ScSbO3 (R-3, no. 148); the RPA on parting layers (on PBEsol's orbitals, with r²SCAN+rVV10's spacing and relaxation); RPA exfoliation energy: 9.6 meV Å⁻²
antimony orthophosphate (P21/m, no. 11); the RPA on parting layers (on PBEsol's orbitals, with r²SCAN+rVV10's spacing and relaxation); RPA exfoliation energy: 28.7 meV Å⁻²